{"compound": "Ru", "space_group": "P63/mmc", "system": "substitutional-interstitial Si-H pair (Si on the Ru site), 3.55 Å pair in a 96-site cell, 2 host atoms common to both first shells, H–Ru coordination number 6", "method": "DFT-r2SCAN", "relaxation volume change ΔV_rel on pairing [Å3]": -0.1, "largest shift in position of any host atom [Å]": 0.04, "Bader charge on Si [e]": 0.35, "closest Si-Ru contact [Å]": 2.63, "displacement of Si from the ideal lattice site [Å]": 0.01, "Bader charge on H [e]": -0.20}